Task: estimate the PBEsol result for ZrGeAs (P4/nmm, #129).
Answer: phonon-limited resistivity at 300 K along the best direction 13.70 μΩ cm, ratio of the highest to the lowest resistivity by direction 5.82, phonon-limited resistivity at 77 K by Ziman's formula 2.67 μΩ cm, rise of the phonon-limited resistivity with temperature at 300 K 0.37 % per K, Drude lifetime of the electrons at 300 K 10.3 fs and plasma energy in PBEsol 5.00 eV

Q: What does r²SCAN give for CaPt5P (P4/mmm)?
A: The magnetic moment is 0.0 μB/atom.